[DFT-r2SCAN] K2Ca3Si3O10 in C2/c, monoclinic: average self-force constant of K = 63 N/m, average self-force constant of Ca = 125 N/m, average self-force constant of Si = 744 N/m, average self-force constant of O = 286 N/m
[r2SCAN+rVV10] Ba3OTe2 in Pnma, orthorhombic (remark: without LO-TO splitting): highest-frequency Γ mode without LO–TO splitting = 351 cm⁻¹
[DFT-r2SCAN] Zr2Ag in I4/mmm, tetragonal: unscreened plasma energy ħω_pl = 3.9 eV, Fermi velocity vF (rms) = 0.48 ×10⁶ m/s, N_↑(EF) + N_↓(EF) = 0.52 per eV per atom, electron-phonon interaction constant λel-ph = 0.35, λtr = 0.35, λtr-weighted median phonon energy = 11 meV
[DFT-r2SCAN] BaAuSeF in Cmme, orthorhombic: mean atomic volume = 23.6 Å³/atom